Simulation summary

Ba2YTaO6 [C2/m] was studied in r2SCAN (remark: doubtful), where its hole mass (harmonic mean over directions) equals 1.983 m_e.
Within HSE06, monoclinic ordered AuGaTe₁.₅Se₀.₅ [C2, No. 5] (remark: doubtful: the gap is so narrow that the bands may be inverted) is found to have a hole mass (harmonic mean over directions) of 0.063 m_e.
trigonal ordered Sr₂BO₃Br₀.₅Cl₀.₅ [P3m1, No. 156] was studied in r2SCAN+D3(BJ)-ATM, where its hole mass (harmonic mean over directions) equals 1.464 m_e.
monoclinic HgTeSeS [C2/m, No. 12] was studied in r2SCAN+D4, where its hole mass (harmonic mean over directions) equals 0.589 m_e.
Within PBEsol, tetragonal TlInTeS₄ [I4̄, No. 82] (remark: doubtful) is found to have a hole mass (harmonic mean over directions) of 1.929 m_e.
Within N12-SX, cubic Hg₃PbS₄ [P4̄3m, No. 215] is found to have a hole mass (harmonic mean over directions) of 1.374 m_e.
Within r2SCAN, trigonal ordered Cd₀.₇₅Mg₀.₂₅S₀.₇₅Te₀.₂₅ [P3m1, No. 156] is found to have a hole mass (harmonic mean over directions) of 0.339 m_e.
Within WC, MnHfBr6 [R-3] (remark: doubtful) is found to have a hole mass (harmonic mean over directions) of 1.174 m_e.
Within PBEsol, hexagonal KIrS₂ [P6₃/mmc, No. 194] is found to have a hole mass (harmonic mean over directions) of 0.923 m_e, a shear modulus (Hill average) of 41.17 GPa, a Young's modulus (Hill average) of 104.8 GPa, an elastic constant C11 of 174.5 GPa and an elastic constant C12 of 65.80 GPa.
ScWN3 [Ama2] was studied in r2SCAN, where its hole mass (harmonic mean over directions) equals 0.751 m_e.
BaSr2ZnSi2O8 [P-3m1] was studied in r2SCAN (remark: doubtful), where its hole mass (harmonic mean over directions) equals 3.528 m_e.
Within r2SCAN, tetragonal Cs₂MgBr₄ [I4/mmm, No. 139] is found to have a hole mass (harmonic mean over directions) of 1.631 m_e.
tetragonal lithium potassium tungstate (KLiWO₄) [I4̄, No. 82] was studied in PBEsol (remark: doubtful), where its hole mass (harmonic mean over directions) equals 6.222 m_e.
Within optB88-vdW, orthorhombic sodium aluminum hydride (NaAlH₄) [Cmcm, No. 63] (remark: doubtful) is found to have a hole mass (harmonic mean over directions) of 1.563 m_e.
Within AM05, cubic Sr₂TlTaO₆ [Fm3̄m, No. 225] (remark: doubtful) is found to have a hole mass (harmonic mean over directions) of 0.593 m_e.
MgZn7S8 [P3m1] was studied in PBEsol, where its hole mass (harmonic mean over directions) equals 0.472 m_e, its shear modulus (Hill average) equals 30.83 GPa, its Young's modulus (Hill average) equals 81.39 GPa, its elastic constant C11 equals 118.4 GPa, its elastic constant C12 equals 58.08 GPa and its elastic constant C13 equals 46.66 GPa.
Within PBEsol+D3(BJ)-ATM, cubic MgHfIrIn [F4̄3m, No. 216] is found to have a hole mass (harmonic mean over directions) of 0.554 m_e, a shear modulus (Hill average) of 59.04 GPa, a Young's modulus (Hill average) of 157.5 GPa, an elastic constant C11 of 185.4 GPa and an elastic constant C12 of 144.1 GPa.
orthorhombic ordered Cs₀.₅Rb₀.₅Li₂Sb [Pmm2, No. 25] was studied in r2SCAN (remark: doubtful), where its hole mass (harmonic mean over directions) equals 0.393 m_e.
tetragonal ordered Cs₀.₅Rb₀.₅SrAs [P4mm, No. 99] was studied in vdW-DF3-opt1, where its hole mass (harmonic mean over directions) equals 0.718 m_e.
Within r2SCAN, rhombohedral CsFeF₆ [R3̄m, No. 166] is found to have a hole mass (harmonic mean over directions) of 5.344 m_e and a largest spin moment on one atom of 2.410 μB.
Within PBEsol, tetragonal LaSbAs₂O₈ [I4̄, No. 82] is found to have a hole mass (harmonic mean over directions) of 1.016 m_e and a highest zone-centre vibration of the computed cell of 781.8 cm⁻¹.
Within M11-L, tetragonal RbLiCdS₂ [I4̄m2, No. 119] is found to have a hole mass (harmonic mean over directions) of 1.040 m_e.
monoclinic Ba₂CaPbSe₄ [P2/m, No. 10] was studied in LDA (remark: doubtful), where its hole mass (harmonic mean over directions) equals 0.508 m_e.
rhombohedral RbRhS₂ [R3̄m, No. 166] was studied in M11-L, where its hole mass (harmonic mean over directions) equals 1.289 m_e.
Within r2SCAN+D4, rhombohedral Ba₂La₄SO₇ [R3m, No. 160] (remark: doubtful) is found to have a hole mass (harmonic mean over directions) of 2.497 m_e.
Within HSE06+D3(BJ), monoclinic HfZrTiS₆ [Cm, No. 8] is found to have a hole mass (harmonic mean over directions) of 0.552 m_e, a shear modulus (Hill average) of 34.08 GPa, a Young's modulus (Hill average) of 82.47 GPa, a highest zone-centre vibration of the computed cell of 369.7 cm⁻¹ and a Poisson's ratio (Hill average) of 0.210.
triclinic ordered GaTe₀.₅S₂.₅ [P1, No. 1] was studied in r2SCAN (remark: doubtful: two programs disagree under PBEsol), where its hole mass (harmonic mean over directions) equals 1.495 m_e.
orthorhombic Sr₂ZnO₃ [Immm, No. 71] was studied in r2SCAN+D3(BJ) (remark: doubtful), where its hole mass (harmonic mean over directions) equals 1.030 m_e.
Within SCAN, orthorhombic ordered AlAs₀.₅Sb₀.₅ [Pmn2₁, No. 31] is found to have a hole mass (harmonic mean over directions) of 0.331 m_e.
triclinic Tl₂H₂TeSe [P1̄, No. 2] was studied in N12, where its hole mass (harmonic mean over directions) equals 2.194 m_e.
cubic CsRbNaAlH₆ [F4̄3m, No. 216] was studied in LAK, where its hole mass (harmonic mean over directions) equals 1.235 m_e and its energy of mixing from Rb2NaAlH6 and Cs2NaAlH6 in the Fm-3m structure equals 6.383 meV/atom.
Within r2SCAN, rhombohedral NaZnCl₃ [R3̄, No. 148] (remark: doubtful) is found to have a hole mass (harmonic mean over directions) of 1.711 m_e.